Calculated properties

DFT (PBEsol) gives P randomly substituted for Si in tungsten disilicide (space group I4/mmm) (5.8 per 100 lattice sites, or 9% of the Si sites) a shortest distance from P to the nearest P of 2.65 Å, a shortest distance from P to the nearest W of 2.54 Å, a shortest distance from P to the nearest Si of 2.58 Å, a shortest distance from W to the nearest W of 3.13 Å, a shortest distance from W to the nearest Si of 2.56 Å and a shortest distance from Si to the nearest Si of 2.57 Å.

DFT (PBEsol) gives P randomly substituted for Mo in molybdenum (space group Im-3m) (3.0 per 100 lattice sites) a shortest distance from P to the nearest P of 3.12 Å, a shortest distance from P to the nearest Mo of 2.50 Å and a shortest distance from Mo to the nearest Mo of 2.66 Å.

DFT (PBEsol) gives randomly placed P atoms on Si sites in NiSi (space group Pnma) (3.1 per 100 lattice sites, or 6% of the Si sites) a shortest distance from P to the nearest P of 2.74 Å, a shortest distance from P to the nearest Si of 2.62 Å, a shortest distance from P to the nearest Ni of 2.19 Å, a shortest distance from Si to the nearest Si of 2.61 Å, a shortest distance from Si to the nearest Ni of 2.25 Å and a shortest distance from Ni to the nearest Ni of 2.57 Å.

DFT (PBEsol) predicts that P randomly substituted for Rh in rhodium (space group Fm-3m) (5.8 per 100 lattice sites) has a shortest distance from P to the nearest P of 3.14 Å, a shortest distance from P to the nearest Rh of 2.32 Å and a shortest distance from Rh to the nearest Rh of 2.52 Å.